DFT results

| formula | case | functional | remark | result |
|---|---|---|---|---|
| amorphous 2:1:3 indium-gallium-zinc oxide | O atom (bonded to 1 In and 3 Zn at 1.94 to 2.13 Å), non-defective cell, melt-quench realization 6 | HSE06 on r²SCAN geometries | such values missed their lab check; a learned potential made the glass | C_Q (e²qQ/h) of ¹⁷O 1.55 MHz |
| amorphous ternary oxide containing gallium and zinc in a mole ratio of 1 to 2 | O atom (bonded to 2 Ga and 1 Zn; 2.62 Å from the defect) at interstitial H (charge -1; as H on metal; nearest metals Zn at 1.7 Å, Ga at 1.7 Å, Ga at 2.7 Å, Zn at 2.8 Å and Zn at 3.1 Å) | DFT-r2SCAN | such values missed their lab check; a learned potential made the glass; usually not the lowest form at this charge | C_Q (e²qQ/h) of ¹⁷O 5.74 MHz; quadrupole asymmetry parameter η 0.57 |
| amorphous 5:1:3 indium-gallium-zinc oxide | O atom (bonded to 2 In and 1 Ga at 1.85 to 2.20 Å), non-defective cell, melt-quench realization 5 | DFT-r2SCAN | such values missed their lab check; a learned potential made the glass | C_Q (e²qQ/h) of ¹⁷O 4.33 MHz; quadrupole asymmetry parameter η 0.51 |
| amorphous In-Zn oxide (In:Zn = 5:1) | O atom (bonded to 4 In at 2.09 to 2.26 Å), defect-free, quenched sample 5 | HSE06 on r²SCAN geometries | such values missed their lab check; a learned potential made the glass; the sign means little, as η is near 1 | C_Q (e²qQ/h) of ¹⁷O 1.93 MHz |
| amorphous In-Ga-Zn oxide (In:Ga:Zn = 4:1:1) | O atom (bonded to 1 In, 1 Ga and 1 Zn; 3.29 Å from the defect) at an O vacancy holding two H (charge +2; as one H on metal and a hydroxyl; the missing O was bonded to 3 In and 1 Zn; nearest metals In at 2.1 Å, In at 2.3 Å, Zn at 2.3 Å, In at 2.6 Å and Ga at 3.3 Å) | DFT-r2SCAN | such values missed their lab check; a learned potential made the glass | C_Q (e²qQ/h) of ¹⁷O 5.89 MHz; quadrupole asymmetry parameter η 0.34 |
| amorphous ternary oxide containing indium and gallium in a mole ratio of 1 to 2 | O atom (bonded to 3 Ga at 1.85 to 1.96 Å) (the higher in coupling of 2 such), non-defective cell, melt-quench realization 4 | DFT-r2SCAN | such values missed their lab check; a learned potential made the glass | C_Q (e²qQ/h) of ¹⁷O 5.69 MHz; quadrupole asymmetry parameter η 0.14 |
| amorphous ternary oxide containing indium and gallium in a mole ratio of 3 to 1 | O atom (bonded to 2 In and 2 Ga at 1.87 to 2.45 Å), non-defective cell, melt-quench realization 6 | DFT-r2SCAN | such values missed their lab check; a learned potential made the glass | C_Q (e²qQ/h) of ¹⁷O 2.94 MHz; quadrupole asymmetry parameter η 0.62 |
| amorphous ternary oxide containing indium and gallium in a mole ratio of 1 to 5 | O atom (bonded to 2 Ga; to 1 In and 2 Ga without the defect; 3.63 Å from the defect) at interstitial H (charge -1; as a hydroxyl; nearest metals Ga at 2.5 Å, Ga at 2.6 Å, Ga at 2.8 Å, Ga at 3.0 Å and Ga at 3.2 Å) | LAK on r²SCAN geometries | such values missed their lab check; a learned potential made the glass; metals trap two of the electrons, and in HSE06 such forms are almost never as stable as charge +1; includes a lasting rearrangement of the glass; the sign means little, as η is near 1 | C_Q (e²qQ/h) of ¹⁷O -4.01 MHz |
| amorphous ternary oxide containing indium and gallium in a mole ratio of 1 to 1 | O atom (neighbours Ga at 1.90 Å (which has 4 O), Ga at 1.97 Å (3 O), In at 2.13 Å (5 O), In at 2.24 Å (4 O); 3.14 Å from the defect) at an O vacancy holding one H (charge -1; as H on metal; the missing O was bonded to 1 In and 2 Ga; nearest metals Ga at 2.0 Å, Ga at 2.2 Å, In at 2.3 Å, In at 2.8 Å and In at 3.5 Å) | LAK on r²SCAN geometries | such values missed their lab check; a learned potential made the glass; metals trap two of the electrons, and in HSE06 such forms are almost never as stable as charge +1; includes a lasting rearrangement of the glass | C_Q (e²qQ/h) of ¹⁷O 2.19 MHz; quadrupole asymmetry parameter η 0.33 |
| amorphous In-Ga-Zn oxide (In:Ga:Zn = 1:2:1) | O atom (bonded to 1 In and 2 Ga; 2.81 Å from the defect) at an O vacancy (charge 0; the missing O was bonded to 1 In, 1 Ga and 1 Zn; nearest metals In at 1.3 Å, Ga at 1.7 Å, Zn at 3.2 Å, In at 3.4 Å and Zn at 3.5 Å) | DFT-r2SCAN | such values missed their lab check; a learned potential made the glass; includes a lasting rearrangement of the glass | C_Q (e²qQ/h) of ¹⁷O 6.20 MHz; quadrupole asymmetry parameter η 0.31 |
| amorphous 10:1:1 indium-gallium-zinc oxide | O atom (bonded to 4 In; to 3 In without the defect; 2.80 Å from the defect) at an O vacancy with one H 2.3 Å away (charge -1; as H on metal; the missing O was bonded to 3 In; the metals nearest to the vacant site are In at 1.5 Å, In at 1.9 Å, In at 2.3 Å, In at 3.1 Å and In at 3.5 Å) | DFT-r2SCAN | such values missed their lab check; a learned potential made the glass; it may ionize in a larger cell; metals trap two of the electrons, and in HSE06 such forms are almost never as stable as charge +1 | C_Q (e²qQ/h) of ¹⁷O 3.00 MHz; quadrupole asymmetry parameter η 0.67 |
| amorphous 2:1:2 indium-gallium-zinc oxide | O atom (bonded to 2 In, 1 Ga and 1 Zn; 3.31 Å from the defect) at interstitial H (charge -1; as a hydroxyl; nearest metals Zn at 2.4 Å, Zn at 2.5 Å, In at 2.7 Å, In at 2.9 Å and In at 3.0 Å) | DFT-r2SCAN | such values missed their lab check; a learned potential made the glass; it may ionize in a larger cell; metals trap two of the electrons, and in HSE06 such forms are almost never as stable as charge +1; includes a lasting rearrangement of the glass | C_Q (e²qQ/h) of ¹⁷O -3.62 MHz; quadrupole asymmetry parameter η 0.50 |
| amorphous ternary oxide containing gallium and zinc in a mole ratio of 1 to 1 | O atom (bonded to 2 Ga and 2 Zn at 1.88 to 2.11 Å), non-defective cell, melt-quench realization 3 | DFT-r2SCAN | such values missed their lab check; a learned potential made the glass; the sign means little, as η is near 1 | C_Q (e²qQ/h) of ¹⁷O -2.37 MHz; quadrupole asymmetry parameter η 0.93 |
| amorphous 3:1:2 indium-gallium-zinc oxide | O atom (bonded to 3 In and 1 Zn; 3.94 Å from the defect) at interstitial H (charge -1; as a hydroxyl; nearest metals In at 2.5 Å, In at 2.6 Å, Zn at 2.6 Å, Zn at 2.7 Å and Zn at 2.7 Å) | DFT-r2SCAN | such values missed their lab check; a learned potential made the glass; metals trap two of the electrons, and in HSE06 such forms are almost never as stable as charge +1; includes a lasting rearrangement of the glass | C_Q (e²qQ/h) of ¹⁷O -2.02 MHz; quadrupole asymmetry parameter η 0.62 |
| InGaZnO4 (amorphous, quench rate = 3 K/ps) | O atom (of a hydroxyl; neighbours Ga at 1.89 Å (which has 4 O), Zn at 2.03 Å (4 O), Zn at 2.13 Å (5 O); H at 1.018 Å; 1.02 Å from the defect) at interstitial H (charge +1; as a hydroxyl; nearest metals Ga at 2.2 Å, Zn at 2.4 Å, Zn at 2.4 Å, Zn at 2.5 Å and In at 2.7 Å) | DFT-r2SCAN | such values missed their lab check; a learned potential made the glass; the sign means little, as η is near 1 | C_Q (e²qQ/h) of ¹⁷O 3.80 MHz; quadrupole asymmetry parameter η 0.92 |
| amorphous Ga-Zn oxide (Ga:Zn = 1:5) | O atom (bonded to 1 Ga and 3 Zn at 1.85 to 2.29 Å), defect-free, quenched sample 6 | DFT-r2SCAN | such values missed their lab check; a learned potential made the glass | C_Q (e²qQ/h) of ¹⁷O 3.31 MHz; quadrupole asymmetry parameter η 0.28 |
| amorphous In-Ga-Zn oxide (In:Ga:Zn = 3:2:1) | O atom (bonded to 3 In and 1 Ga; 3.00 Å from the defect) at an O vacancy holding one H (charge +1; as H on metal; the missing O was bonded to 1 In, 2 Ga and 1 Zn; nearest metals Ga at 1.9 Å, In at 2.4 Å, Zn at 2.5 Å, Ga at 2.6 Å and Ga at 3.5 Å) | HSE06 on r²SCAN geometries | such values missed their lab check; a learned potential made the glass | C_Q (e²qQ/h) of ¹⁷O 2.75 MHz |
| amorphous 5:1:6 indium-gallium-zinc oxide | O atom (bonded to 1 In, 1 Ga and 2 Zn; 3.39 Å from the defect) at interstitial H (charge +1; as a hydroxyl; nearest metals In at 2.4 Å, Zn at 2.5 Å, In at 2.6 Å, In at 2.7 Å and In at 3.0 Å) | DFT-r2SCAN | such values missed their lab check; a learned potential made the glass; the sign means little, as η is near 1 | C_Q (e²qQ/h) of ¹⁷O 3.46 MHz; quadrupole asymmetry parameter η 0.91 |
| amorphous 1:4:1 indium-gallium-zinc oxide | O atom (bonded to 3 Ga; to 4 Ga without the defect; 3.64 Å from the defect) at an O vacancy (charge +2; the missing O was bonded to 2 Ga and 1 Zn; nearest metals Ga at 1.6 Å, Ga at 2.4 Å, Zn at 2.7 Å, Ga at 3.0 Å and Ga at 3.5 Å) | LAK on r²SCAN geometries | such values missed their lab check; a learned potential made the glass; includes a lasting rearrangement of the glass | C_Q (e²qQ/h) of ¹⁷O 5.64 MHz |
| amorphous 1:3:6 indium-gallium-zinc oxide | O atom (bonded to 3 Zn at 1.83 to 1.95 Å), non-defective cell, melt-quench realization 8 | HSE06 on r²SCAN geometries | such values missed their lab check; a learned potential made the glass | C_Q (e²qQ/h) of ¹⁷O 5.36 MHz |
| amorphous In-Zn oxide (In:Zn = 1:3) | O atom (bonded to 3 In and 1 Zn; 3.00 Å from the defect) at an O vacancy holding one H (charge -1; as H on metal; the missing O was bonded to 1 In and 3 Zn; nearest metals Zn at 1.9 Å, Zn at 2.0 Å, Zn at 2.1 Å, In at 2.2 Å and Zn at 3.1 Å) | DFT-r2SCAN | such values missed their lab check; a learned potential made the glass; it may ionize in a larger cell; metals trap two of the electrons, and in HSE06 such forms are almost never as stable as charge +1 | C_Q (e²qQ/h) of ¹⁷O -0.92 MHz; quadrupole asymmetry parameter η 0.82 |
| amorphous 2:2:1 indium-gallium-zinc oxide | O atom (bonded to 2 In and 1 Ga; 3.91 Å from the defect) at interstitial H (charge +1; as a hydroxyl; nearest metals In at 2.7 Å, Zn at 2.9 Å, In at 3.0 Å, Zn at 3.0 Å and In at 3.0 Å) | HSE06 on r²SCAN geometries | such values missed their lab check; a learned potential made the glass; includes a lasting rearrangement of the glass | C_Q (e²qQ/h) of ¹⁷O 5.93 MHz |
| amorphous ternary oxide containing indium and zinc in a mole ratio of 1 to 5 | O atom (bonded to 4 Zn; 3.24 Å from the defect) at interstitial H (charge -1; as H on metal; nearest metals Zn at 1.7 Å, Zn at 1.8 Å, Zn at 2.2 Å, Zn at 2.7 Å and Zn at 2.7 Å) | DFT-r2SCAN | such values missed their lab check; a learned potential made the glass; usually not the lowest form at this charge | C_Q (e²qQ/h) of ¹⁷O -1.70 MHz; quadrupole asymmetry parameter η 0.48 |
| amorphous In-Zn oxide (In:Zn = 2:1) | O atom (bonded to 2 In and 2 Zn; to 1 In and 2 Zn without the defect; 3.53 Å from the defect) at an O vacancy holding one H (charge +1; as H on metal; the missing O was bonded to 2 In and 1 Zn; nearest metals Zn at 1.8 Å, In at 2.1 Å, In at 2.6 Å, In at 3.7 Å and Zn at 3.8 Å) | DFT-r2SCAN | such values missed their lab check; a learned potential made the glass; includes a lasting rearrangement of the glass | C_Q (e²qQ/h) of ¹⁷O 5.26 MHz; quadrupole asymmetry parameter η 0.03 |